Relaxed structures from a DFT study of Ti on Si's site next to interstitial H in Si3N4 (P63/m)

They can include metastable forms and reference structures, such as a clean host or a free molecule. Learned potentials proposed many of the starting structures, and made any amorphous part.

A periodic cell (HN96Si71Ti, charge -1), relaxed in DD-r2SCAN (24.8% exact exchange):
169
Lattice="0 -13.1054 0 11.3496 -6.5527 0 -3.7832 6.5527 11.5686" pbc="T T T"
Si 6.167 -7.729 0.612
N 8.578 -15.26 0.734
Si 5.363 -14.613 0.731
Si 9.978 -14.258 0.744
N 5.182 -12.895 0.725
N 1.371 -11.137 0.717
N 8.939 -11.147 0.733
Si -0.208 -10.446 0.724
Si 7.361 -10.445 0.722
N 4.792 -8.763 0.686
N 0.001 -8.74 0.728
N 7.568 -8.741 0.685
Si 1.586 -8.067 0.722
Si 9.148 -8.062 0.718
N 1.409 -6.349 0.722
N 8.979 -6.346 0.724
N 5.162 -4.529 0.722
Si 3.584 -3.877 0.724
N 1.019 -2.169 0.713
N 3.775 -2.165 0.728
Si 2.402 -1.14 0.721
N 6.098 -6.705 1.899
N 10.347 -17.497 2.174
Si 7.775 -15.751 2.18
N 6.199 -15.044 2.177
N 2.361 -13.293 2.16
N 9.968 -13.316 2.181
Si 5.16 -11.945 2.17
Si 2.208 -11.575 2.164
Si 9.772 -11.605 2.174
N 3.789 -10.913 2.161
N 6.564 -10.943 2.17
Si 4.01 -9.195 2.176
N 2.417 -8.511 2.162
N 10.011 -8.502 2.151
Si 1.382 -5.402 2.168
Si 8.938 -5.391 2.166
Si 5.998 -5.051 2.208
N 0.003 -4.374 2.168
N 2.751 -4.359 2.163
N 7.585 -4.339 2.157
Si 0.223 -2.67 2.158
N 8.584 -15.25 3.623
Si 5.359 -14.604 3.618
Si 9.988 -14.254 3.627
N 5.181 -12.887 3.617
N 8.94 -11.197 3.62
N 1.38 -11.128 3.612
Si 7.377 -10.457 3.617
Si -0.2 -10.44 3.617
N 7.681 -8.792 3.614
N 0.011 -8.735 3.622
N 4.77 -8.693 3.618
Si 1.6 -8.064 3.618
Si 9.208 -8.076 3.613
Ti 6.324 -7.473 3.617
N 8.968 -6.357 3.617
N 1.416 -6.345 3.616
H 6.776 -5.821 3.618
N 5.097 -4.533 3.618
Si 3.543 -3.852 3.616
N 1.015 -2.167 3.609
N 3.765 -2.146 3.613
Si 2.393 -1.125 3.606
Si 5.999 -5.05 5.029
Si 5.16 -11.946 5.064
Si 2.207 -11.574 5.061
N 3.789 -10.913 5.071
N 6.563 -10.943 5.064
Si 4.01 -9.196 5.06
N 2.417 -8.511 5.074
N -1.381 -6.764 5.076
Si 1.382 -5.403 5.064
Si 8.939 -5.39 5.068
Si -1.578 -5.054 5.065
N 0.001 -4.375 5.059
N 2.752 -4.361 5.069
N 7.586 -4.338 5.084
Si 0.222 -2.671 5.06
Si 7.776 -2.644 5.066
N -1.34 -1.95 5.075
N 6.2 -1.939 5.06
N 2.36 -0.188 5.05
N -1.002 2.163 5.06
N 6.095 -6.705 5.336
N 8.579 -15.257 6.515
N 5.182 -12.896 6.508
N 8.935 -11.151 6.507
N 1.371 -11.134 6.508
Si -0.207 -10.444 6.51
Si 7.358 -10.446 6.511
N 0.002 -8.738 6.518
N 7.566 -8.741 6.544
Si 1.588 -8.067 6.515
Si 9.146 -8.061 6.508
Si -1.369 -7.704 6.518
N 1.407 -6.349 6.51
N 8.98 -6.344 6.51
N 5.166 -4.527 6.515
Si 3.585 -3.879 6.508
N 1.018 -2.173 6.502
N 3.775 -2.166 6.496
Si 5.363 -1.509 6.505
Si 2.401 -1.143 6.484
N 4.792 -8.764 6.551
Si 6.166 -7.729 6.622
Si 5.972 -5.04 7.948
N -0.002 -4.374 7.943
Si 0.204 -2.667 7.94
N 2.362 -0.204 7.921
Si 5.154 -11.96 7.957
N 3.774 -10.938 7.976
N 6.552 -10.947 7.957
Si 3.981 -9.234 7.98
N 2.41 -8.518 7.967
N -1.399 -6.757 7.96
N 6.146 -6.76 8.042
Si 1.379 -5.402 7.953
Si -1.585 -5.043 7.953
N 2.771 -4.387 7.953
N 7.564 -4.371 7.96
Si 7.77 -2.664 7.951
N -1.372 -1.963 7.953
N 6.199 -1.951 7.952
Si -2.412 1.151 7.955
Si 2.19 1.51 7.956
N -1.015 2.169 7.954
Si 2.397 -1.157 9.348
Si 7.351 -10.446 9.403
N -0.004 -8.734 9.407
N 4.791 -8.736 9.427
N 7.559 -8.739 9.419
Si 1.581 -8.064 9.409
Si -1.379 -7.704 9.402
N 1.402 -6.348 9.398
N -2.42 -4.593 9.395
N 5.154 -4.584 9.41
Si 3.576 -3.894 9.398
N 1.008 -2.184 9.38
N 3.778 -2.185 9.376
Si -2.206 -1.513 9.398
Si 5.363 -1.514 9.396
N -2.376 0.205 9.402
N 5.185 0.202 9.402
N 1.364 1.968 9.398
Si -0.21 2.663 9.402
N -2.772 4.385 9.396
Si 6.179 -7.708 9.453
Si 5.15 -11.958 10.848
N 6.55 -10.943 10.849
N -1.416 -6.757 10.842
Si 1.374 -5.405 10.845
Si -1.59 -5.044 10.839
N -0.008 -4.384 10.824
N 2.772 -4.394 10.844
N 7.568 -4.37 10.848
Si 0.197 -2.68 10.826
Si 7.775 -2.663 10.841
N -1.374 -1.967 10.839
N 6.198 -1.961 10.84
N 2.361 -0.209 10.76
Si -2.404 1.152 10.847
N -1.015 2.173 10.847
N 3.776 -10.929 10.855
Si 3.983 -9.223 10.868
N 2.414 -8.504 10.855
N 6.165 -6.755 10.881
Si 5.983 -5.039 10.852
Si 2.184 1.509 10.859

A periodic cell (HN96Si71Ti, net moment 1 μB), relaxed in r2SCAN:
169
Lattice="0 -13.173 0 11.4081 -6.5865 0 -3.8027 6.5865 11.6245" pbc="T T T"
Si 6.216 -7.727 0.644
N 8.62 -15.343 0.737
Si 5.388 -14.687 0.731
Si 10.031 -14.342 0.74
N 5.205 -12.961 0.73
N 1.375 -11.205 0.725
Si -0.219 -10.521 0.729
Si 7.397 -10.487 0.739
N -0.007 -8.805 0.728
N 4.815 -8.769 0.698
N 7.606 -8.771 0.712
Si 1.575 -8.113 0.71
Si 9.205 -8.098 0.723
N 1.411 -6.388 0.721
N 9.008 -6.376 0.719
N 5.172 -4.53 0.685
Si 3.578 -3.886 0.711
N 1.041 -2.193 0.71
N 3.793 -2.174 0.729
Si 2.416 -1.144 0.719
N 8.982 -11.202 0.751
N 6.188 -6.678 1.943
Si 3.983 -9.265 2.129
Si 6.007 -5.011 2.132
N 10.382 -17.625 2.187
Si 7.815 -15.821 2.19
N 6.228 -15.127 2.185
N 2.388 -13.373 2.175
N 10.038 -13.401 2.183
Si 5.192 -12.016 2.181
Si 2.21 -11.652 2.177
Si 9.837 -11.684 2.184
N 3.81 -10.971 2.189
N 6.585 -10.994 2.19
N 2.406 -8.563 2.165
N 10.105 -8.512 2.154
Si 1.394 -5.442 2.177
Si 8.944 -5.433 2.171
N 0.013 -4.403 2.18
N 2.791 -4.414 2.174
N 7.605 -4.353 2.184
Si 0.244 -2.689 2.165
N 8.621 -15.321 3.64
Si 5.392 -14.685 3.636
Si 10.035 -14.331 3.644
N 5.205 -12.961 3.635
N 8.998 -11.33 3.64
N 1.378 -11.195 3.625
Si 7.45 -10.566 3.636
Si -0.22 -10.52 3.63
N 7.812 -8.936 3.63
N -0.009 -8.805 3.637
N 4.675 -8.606 3.634
Si 9.284 -8.151 3.629
Si 1.572 -8.127 3.635
H 4.269 -7.661 3.634
Ti 6.561 -7.487 3.634
N 1.435 -6.396 3.634
N 8.859 -6.426 3.631
N 5.179 -4.63 3.635
Si 3.597 -3.916 3.633
N 1.045 -2.199 3.626
N 3.808 -2.197 3.63
Si 2.428 -1.158 3.622
Si 5.192 -12.017 5.088
Si 2.21 -11.652 5.074
N 3.81 -10.971 5.074
N 6.586 -10.994 5.083
Si 3.983 -9.266 5.14
N 2.407 -8.562 5.104
N -1.37 -6.815 5.107
Si 1.394 -5.442 5.091
Si 8.945 -5.432 5.092
Si -1.572 -5.099 5.096
Si 6.008 -5.01 5.139
N 0.012 -4.403 5.085
N 2.792 -4.415 5.093
N 7.606 -4.352 5.089
Si 0.243 -2.69 5.086
Si 7.816 -2.647 5.09
N 6.228 -1.954 5.088
N -1.304 -1.927 5.104
N 2.388 -0.2 5.068
N -1.027 2.136 5.073
N 6.188 -6.677 5.324
N 8.621 -15.34 6.546
N 5.206 -12.961 6.539
N 1.375 -11.201 6.523
N 8.981 -11.206 6.531
Si -0.219 -10.519 6.53
Si 7.397 -10.489 6.535
N -0.007 -8.803 6.549
Si 9.203 -8.098 6.534
N 1.411 -6.387 6.548
N 9.008 -6.376 6.543
N 1.041 -2.196 6.539
N 3.793 -2.174 6.53
Si 5.389 -1.514 6.542
Si 2.416 -1.145 6.521
N 4.815 -8.769 6.571
N 7.605 -8.772 6.551
Si 1.576 -8.112 6.559
Si -1.377 -7.754 6.554
Si 6.215 -7.727 6.623
N 5.173 -4.53 6.586
Si 3.579 -3.886 6.555
Si 5.182 -12.014 7.991
N 3.796 -10.979 7.994
N 6.585 -10.993 7.988
Si 4.005 -9.265 8.021
N 2.421 -8.559 8.007
N -1.408 -6.792 7.996
Si 1.378 -5.431 7.998
Si -1.598 -5.069 7.989
Si 6 -5.058 8.017
N -0.007 -4.396 7.986
N 2.774 -4.405 8.003
N 7.597 -4.39 7.999
Si 0.207 -2.681 7.979
Si 7.808 -2.673 7.992
N -1.375 -1.969 7.987
N 6.23 -1.957 7.992
N 2.378 -0.198 7.961
Si -2.432 1.156 7.994
Si 2.203 1.524 7.981
N -1.026 2.171 7.985
N 6.172 -6.785 8.071
Si 7.388 -10.497 9.445
Si -1.389 -7.74 9.447
N -2.434 -4.614 9.44
N 1.015 -2.186 9.425
N 3.796 -2.19 9.43
Si -2.218 -1.52 9.437
Si 5.39 -1.515 9.443
Si 2.41 -1.155 9.399
N -2.397 0.204 9.444
N 5.206 0.209 9.441
N 1.367 1.986 9.424
Si -0.219 2.679 9.436
N -2.787 4.409 9.441
N -0.007 -8.777 9.45
N 4.817 -8.772 9.471
N 7.597 -8.781 9.456
Si 1.585 -8.102 9.457
Si 6.213 -7.743 9.491
N 1.406 -6.378 9.452
N 5.171 -4.605 9.473
Si 3.586 -3.906 9.456
N 2.367 -0.198 10.82
Si 5.173 -12.018 10.893
N 3.792 -10.979 10.901
N 6.582 -11.005 10.897
Si 4.002 -9.264 10.916
N 2.425 -8.545 10.907
N -1.421 -6.786 10.893
N 6.196 -6.791 10.932
Si 1.381 -5.426 10.902
Si -1.598 -5.065 10.891
Si 6.008 -5.066 10.917
N -0.006 -4.393 10.893
N 2.781 -4.404 10.911
N 7.6 -4.393 10.902
Si 0.202 -2.678 10.874
Si 7.815 -2.677 10.892
N -1.383 -1.976 10.887
N 6.233 -1.964 10.893
Si -2.426 1.155 10.895
Si 2.195 1.527 10.879
N -1.03 2.182 10.888
